Simulation summary

Q: What does HSE06 hybrid DFT give for GaMn2 (Fmmm)?
A: The density of states within about 0.4 eV of the Fermi level is 0.276 states/eV per atom, the spin polarisation near the Fermi level is 5.33 % and the largest spin moment on one atom is 4.137 μB.

Q: What does r2SCAN meta-GGA give for a neutral Sb-on-Hf antisite in HfZrCSb (P63mc) (32-atom cell)?
A: The density of states within about 0.4 eV of the Fermi level is 0.459 states/eV per atom.

Q: What does HSE12s give for a neutral Zr vacancy (next to 4 C and 2 N) in ZrNbCN (Pmm2) (32-atom cell)?
A: The density of states within about 0.4 eV of the Fermi level is 0.240 states/eV per atom.

Q: What does HSE06 hybrid DFT give for neutral Zn_{Ti} in Zn4Cu3Ti (P4/mmm) (supercell size: 32 atoms)?
A: The density of states within about 0.4 eV of the Fermi level is 0.315 states/eV per atom.

Task: estimate the r2SCAN meta-GGA result for neutral Se_{i} in ZrScPSe (R3m) (supercell size: 52 atoms).
Answer: density of states within about 0.4 eV of the Fermi level 0.350 states/eV per atom

Task: estimate the GGA-PBEsol result for a neutral Sc vacancy in Mg2ScAu4Al (R-3m) (32-atom cell).
Answer: density of states within about 0.4 eV of the Fermi level 0.384 states/eV per atom

Q: What does GGA-PBEsol give for neutral Vac_{Pd} in Al3Pd (Pnma) (supercell size: 32 atoms)?
A: The density of states within about 0.4 eV of the Fermi level is 0.312 states/eV per atom.

Task: estimate the DFT-LDA result for a neutral Si vacancy (site 3 of 4) in Ti3Mo2Si3 (Amm2) (32-atom cell).
Answer: density of states within about 0.4 eV of the Fermi level 0.794 states/eV per atom

Task: estimate the r²SCAN+rVV10 result for Re_{Ta} in θ-tantalum nitride (P-6m2) (1 out of 18).
Answer: density of states within about 0.4 eV of the Fermi level 0.138 states/eV per atom

Q: What does r2SCAN meta-GGA give for Mn_{Ni} (next to 2 In, 8 Ni and 2 Ta) in InNi6Ta (P4/mmm) (1 out of 24)?
A: The density of states within about 0.4 eV of the Fermi level is 0.422 states/eV per atom, the spin polarisation near the Fermi level is -19.88 %, the net spin moment of the cell is 3.555 μB and the largest spin moment on one atom is 3.535 μB.

Task: estimate the SOGGA11 result for S_{Te} in Hf3Te2 (I4/mmm) (25% S-doped).
Answer: density of states within about 0.4 eV of the Fermi level 0.482 states/eV per atom

Task: estimate the GGA-PBEsol result for Bi_{Sn} (site 6 of 6) in Sn6CGe5 (P1) (1 out of 12).
Answer: density of states within about 0.4 eV of the Fermi level 0.220 states/eV per atom

Task: estimate the GGA-PBEsol result for W2Al5 (P4/mbm).
Answer: density of states within about 0.4 eV of the Fermi level 0.443 states/eV per atom, shear modulus (Hill average) 84.06 GPa, Young's modulus (Hill average) 212.8 GPa, elastic constant C11 261.4 GPa, elastic constant C12 102.2 GPa and elastic constant C13 58.94 GPa

Task: estimate the AM05 result for WLaB4 (Cmmm).
Answer: density of states within about 0.4 eV of the Fermi level 0.145 states/eV per atom

Task: estimate the DFT-LDA result for neutral Vac_{Zr} (site 1 of 2) in AlGaZr6 (P-6m2) (supercell size: 24 atoms).
Answer: density of states within about 0.4 eV of the Fermi level 0.997 states/eV per atom

Task: estimate the r2SCAN meta-GGA result for neutral Vac_{Se} in copper selenophosphate (Cu3PSe4) (P-43m) (supercell size: 32 atoms).
Answer: density of states within about 0.4 eV of the Fermi level 0.291 states/eV per atom